First-principles data

| Crystal | Symmetry | System | Theory | Remark | Result |
|---|---|---|---|---|---|
| gaseous Ru(CO)4(NMe3)⁻ | - | doublet, in loosely held pieces, anion of: tetracarbonyl(trimethylamine)ruthenium | ωB97X-D3(BJ) | - | shortest Ru–C interatomic distance 1.884 angstrom; Ru–N distance 4.777 angstrom |
| Be-doped rock-salt MgO (4 Be replacing Mg in 16 formula units) | - | one quasi-random cell, (111) film at +1% biaxial strain, space group P1, pseudocubic axes a ≤ b ≤ c, single domain at 0 K and fixed strain | PBEsol | the same calculation in r2SCAN+rVV10 missed its lab check; for one orientation of the dopants; r2SCAN+rVV10 misses the rise in permittivity seen in real (Be,Mg)O films | lowest principal static dielectric constant 9.44; intermediate principal value of the static permittivity tensor 9.90; largest principal static dielectric constant 12.0 |
| the gas-phase reaction SiCl3(NH2) → SiCl2(NH2) + Cl | - | - | a collision-limit estimate on CCSD(T)//PBE0-D3(BJ) | not checked against measurements | maximum possible log10 k∞ at 200 °C, k∞ in s⁻¹ -33.6; maximum possible log10 k∞ at 300 °C, k∞ in s⁻¹ -24.7; maximum possible log10 k∞ at 400 °C, k∞ in s⁻¹ -18.5 |
| P-doped SiGe (F-43m, 8.7×10²⁰ cm⁻³, 3.7% of Si sites substituted) | - | ordered alloy supercell, periodic charge-neutral doping, pristine r2SCAN lattice constants, SOC not included | HSE06 on r²SCAN geometries | this method missed its lab check | optical effective mass m*$_{opt}$ from rigidly filling the undoped host's conduction band with as many electrons 0.368 m_0; unscreened plasma energy E$_p$ for an equal density of conduction electrons in the frozen band structure of the undoped crystal 1.80 eV |
| diamond cubic silicon | Fd$\bar{3}$m | Ni in an interstitial position (Ni$_{i}$), uncharged | HSE06 (partly with r²SCAN force constants) + T-matrix | not checked against measurements; rough, as an atom is too loosely held to be harmonic | frequency of resonant phonon scattering 1.1 THz |
| bare molybdenum(110) | - | reaction Ru(tmm)(CO)3 → Ru(tmm)(CO)2* + CO* (Ru(tmm)(CO)3 = tricarbonyl(trimethylenemethane)ruthenium) at a full inhibitor layer of trimethoxy(propyl)silane (bound by Si(nPr)(OMe)3 → SiC5H13O2* + CH2O* + ½ H2; 2.0 per nm²), surface cell area 1.54 nm² | optB88-vdW//r²SCAN+rVV10 | not checked against measurements; the inhibitors move aside, over an unknown barrier | reaction energy to the adsorbed products, relative to the separated reactants -0.55 eV |
| single Ne atom on freestanding pristine hexagonal 2L-SiO$_2$ | - | - | RPBE-D3(0) on r²SCAN+rVV10 geometries | r2SCAN+rVV10 missed its lab check on the few such cases measured; partly strain, at r2SCAN+rVV10's lattice constant | ΔE (free gas → permeation TS) 0.326 eV; penetration barrier relative to the physisorption minimum 0.363 eV; barrier E$_b$ from the well in the pore to the highest-energy point of the transit 0.354 eV |
| Si-O bond breaking by H$_2$O$_2$(aq), without O-O scission, in SiO$_2$ modeled as a Si(OH)F$_2$-OSiH$_3$ cluster | - | 3 extra explicit H2O, [etchant] = 1 M, associative pathway | LC-ωPBE-D3(BJ)/SMD//B3LYP-D4 | this method missed its lab check | Gibbs energy change ΔG for forming the prereaction complex from the separated reactants at 25 °C 27.4 kJ mol⁻¹; activation free energy ΔG‡ from the isolated reactants to TS1 at 25 °C (H transfer with formation of the Si-O bond) 46.4 kJ mol⁻¹; Gibbs free energy at 25 °C of adduct intermediate Int1 referenced to the infinitely separated reactants 41.3 kJ mol⁻¹; Gibbs free energy change from the isolated reactants to the second transition state (hydrogen transfer) at 25 °C 67.6 kJ mol⁻¹; relative free energy at 25 °C of the adduct formed as the second intermediate, with the sum of the isolated reactants set to zero 68.5 kJ mol⁻¹; ΔG(separated reactants → Si-O cleavage TS3) at 25 °C 75.1 kJ mol⁻¹ |
| amorphous InGaZnO4 of low density (5.53 g/cm³) | - | Zn atom (neighbours O at 1.80, 1.88 and 2.20 Å; nearest metal Zn at 2.90 Å; 2.41 Å from the defect) at an O vacancy (charge +2; the missing O was bonded to 2 Ga and 3 Zn; nearest metals Zn at 2.1 Å, Ga at 2.2 Å, Zn at 2.4 Å, Zn at 2.4 Å and Ga at 2.8 Å) | LAK on r²SCAN geometries | such values missed their lab check; a learned potential made the glass; includes a lasting rearrangement of the glass | ⁶⁷Zn NQCC (C_Q) -51.4 MHz; quadrupole asymmetry parameter η 0.69 |
| reaction N2* → 2 N* on Si-terminated CoSi2(111) precovered with 16.1 Si per nm² | - | supercell area of 1.12 nm² | optB88-vdW//rev-vdW-DF2 | not checked against measurements; the surface itself rearranges; the products may have a lower form, or attract | energy of reaction with all species adsorbed separately 0.28 eV |
| ZnEt2 adsorbed on bare bixbyite In2O3(111) | - | molecular adsorbate, areal density 0.56 nm⁻² | r²SCAN+rVV10 | at best metastable, as a reacted form is lower in r2SCAN+rVV10 | net QTAIM charge of the adsorbate 0.03 e; shift in the local vacuum level above the surface upon adsorption -0.25 eV |
| gas-phase dissociative ionization e⁻ + ZnCl(OiPr) → ZnCl + OiPr⁺ (rearranged) + 2 e⁻ | - | - | r²SCAN-D4//ωB97X-D3(BJ) | not checked against measurements | E$_{th}$ (thermochemical, 0 K) 9.13 eV |
| β-Ga2O3 | C2/m | N on O's site, threefold (two tetrahedral Ga neighbors) O site, charge +1, N relaxed off the site, no free-carrier scattering, 1e20 defects/cm³ | r²SCAN + T-matrix and Boltzmann transport | this method missed its lab check on dopants that give free carriers; the defect's scattering is probably a little low | mean phonon scattering rate at 1.5 THz due solely to defect-induced IFC changes 0.81 ns⁻¹; mean phonon scattering rate at 2 THz due solely to defect-induced IFC changes 3.9 ns⁻¹; mean phonon scattering rate at 3 THz due solely to defect-induced IFC changes 15 ns⁻¹; mean phonon scattering rate at 4 THz due solely to defect-induced IFC changes 63 ns⁻¹; mean phonon scattering rate at 6 THz due solely to defect-induced IFC changes 79 ns⁻¹ |
| the gas-phase reaction InH2(OMe) → InH(OMe) + H | - | - | a collision-limit estimate on r²SCAN-D4//PBE0-D3(BJ) | not checked against measurements | maximum possible log10 k∞ at 200 °C, k∞ in s⁻¹ -13.5; maximum possible log10 k∞ at 300 °C, k∞ in s⁻¹ -8.1; maximum possible log10 k∞ at 400 °C, k∞ in s⁻¹ -4.4 |
| OAc⁻ formation from Rh(OAc)$_3$ by gas-phase DEA with loss of neutral Rh(OAc)$_2$ | - | - | PBE0-D3(BJ)//ωB97X-D3(BJ) | not checked against measurements | E$_{th}$ (thermochemical, 0 K) -0.16 eV |
| monoclinic Ga$_2$O$_3$ (β phase, C2/m) with a substitutional Si density of 9.5×10²⁰/cm³ (2.5% of the Ga lattice sites) | - | ordered array of neutral impurities, 4 nearest-neighbor O, pure host's r2SCAN lattice, spin-orbit coupling neglected | TASK on r²SCAN geometries | not checked against measurements | calculated energy gap of the pure host crystal 4.059 eV |